First-principles data

Q: What does DFT (r2SCAN) give for tetragonal Ca2 Ge2 Ni1 Ru1 (P-4m2)?
A: The Fermi-level density of states is 0.56 per eV per atom.

Q: What does DFT (r2SCAN) give for monoclinic Ca1 Hf2 N6 Zr3 (C2/m)?
A: The Fermi-level density of states is 0.21 per eV per atom.